{"formula": "Se_ad on free-standing ML 2H-WSe2 at 2% tensile biaxial strain", "xc": "r²SCAN+rVV10", "remark": "not checked against measurements", "binding energy of the free neutral atom to the sheet (positive if bound) [eV]": 1.29}
{"formula": "an adatom of O on free-standing monolayer MoS2 (2H) under 2% biaxial compression", "xc": "rev-vdW-DF2", "remark": "not checked against measurements", "binding energy of the free neutral atom to the sheet (positive if bound) [eV]": 3.62}